According to rev-vdW-DF2, the elementary step SiF$_{3}$* → SiF$_{2}$* + F* over the silicon-terminated (021) facet of C49-phase TiSi$_{2}$ (axis convention a < c < b) has a d$_{TS}$(Si-F), breaking bond of 2.07 Å, an imaginary frequency of the transition state (magnitude, rigid slab) of 138 cm-1, a net charge on the adsorbate at the saddle point (Bader partitioning) of -0.84 e and a zero-point energy contribution to the forward activation barrier of -0.04 eV.